Simulation summary

When PbGe7 (R3) is calculated with HSE06 (remark: doubtful: it includes the strain energy of another functional's geometry), the formation enthalpy is 0.2 eV/atom.

We ran PBEsol on Ga2Al5As7 (R3m, no. 160) and found that its formation enthalpy is -0.4 eV/atom.

We ran TPSS on CsZn4P3 (P4/mmm, no. 123) (remark: doubtful: it includes the strain energy of another functional's geometry) and found that its formation enthalpy is -0.3 eV/atom.

We ran PET-OMAD-S (machine-learned potential) on ordered Sr0.25Ca0.75Hg2 (Cm, no. 8) and found that its formation enthalpy is -0.6 eV/atom.

When SrZrAu2 (P4/mmm, no. 123) is calculated with HSE06, the formation enthalpy is -0.5 eV/atom.

When MgZr3N (Pm-3m, no. 221) is calculated with r2SCAN, the formation enthalpy is -0.8 eV/atom.

We ran r2SCAN+rVV10 on WRu2Cu (Fm-3m, no. 225) and found that its formation enthalpy is 0.1 eV/atom.

When FeTaO4 (F222, no. 22) is calculated with r2SCAN, the formation enthalpy is -2.5 eV/atom.

When K3Sr3P2Sb (P-62m) is calculated with PET-OMAD-S (machine-learned potential), the formation enthalpy is -0.6 eV/atom.

We ran r2SCAN on BaCa2P2 (P-3m1, no. 164) and found that its formation enthalpy is -1.3 eV/atom.

We ran r2SCAN+rVV10 on Ca2H2O2ClBr (P3m1, no. 156) (remark: doubtful: it includes the strain energy of another functional's geometry) and found that its formation enthalpy is -2.3 eV/atom.

We ran PBEsol on InAl3N3Sb (Pm, no. 6) and found that its formation enthalpy is -0.5 eV/atom.

When Ta3W2Mo (P4/mmm, no. 123) is calculated with RPA@r2SCAN, the formation enthalpy is -0.1 eV/atom.

We ran PBEsol on GeSi4C (Imm2, no. 44) and found that its formation enthalpy is 0.3 eV/atom.

We ran PBEsol on Hf2ZrVN4 (P-6m2, no. 187) and found that its formation enthalpy is -1.6 eV/atom.

We ran MACE-MPA-0 (machine-learned potential) on WMoAl2 (Pm) and found that its formation enthalpy is -0.1 eV/atom.

We ran HSE06 on K2PdO2 (Cmc21, no. 36) and found that its formation enthalpy is -1.1 eV/atom.

When Al5Sb2As3 (Cm) is calculated with PBEsol, the formation enthalpy is -0.3 eV/atom.

When ordered Ga1.5Al0.5NP (P3m1, no. 156) is calculated with PET-OMat-S (machine-learned potential), the formation enthalpy is -0.3 eV/atom.

We ran AM05 on AlAgSeS (P3m1, no. 156) and found that its formation enthalpy is -0.6 eV/atom.

When HfPdZnSi2 (I-4m2) is calculated with r2SCAN-L, the formation enthalpy is -0.4 eV/atom.

When ZrPtGa5 (P4/mmm, no. 123) is calculated with LDA, the formation enthalpy is -0.5 eV/atom.

We ran PET-MAD-S 1.6 (machine-learned potential) on LaAlSn2 (P-3m1, no. 164) and found that its formation enthalpy is -0.5 eV/atom.

We ran SG4 on Mg9InAl2 (P4/mmm, no. 123) and found that its formation enthalpy is 0.0 eV/atom.

When Ca2Co2AgAuGe4 (C222, no. 21) is calculated with MS1 (remark: not the ground state; doubtful: it includes the strain energy of another functional's geometry), the formation enthalpy is -0.4 eV/atom.

When Zr2V3Cr (R-3m, no. 166) is calculated with RPA@r2SCAN, the formation enthalpy is 0.0 eV/atom.

When PbCd2ZnSe4 (Pm, no. 6) is calculated with BEEF-vdW, the formation enthalpy is -0.5 eV/atom.

When Ga7P2As3Sb2 (R3m) is calculated with PBEsol, the formation enthalpy is -0.2 eV/atom.

When Cu2TlAlS4 (I-42m, no. 121) is calculated with HSE06, the formation enthalpy is -0.6 eV/atom.

When ordered Al1.5Ga0.5SSe2 (Cm, no. 8) is calculated with vdW-DF3-opt2 (remark: doubtful: it includes the strain energy of another functional's geometry), the formation enthalpy is -0.9 eV/atom.

When BaYAgSTeSe (Cmc21, no. 36) is calculated with optB86b-vdW (remark: doubtful: it includes the strain energy of another functional's geometry), the formation enthalpy is -1.6 eV/atom.

When LaInTe (P4/nmm, no. 129) is calculated with HSE06, the formation enthalpy is -1.1 eV/atom.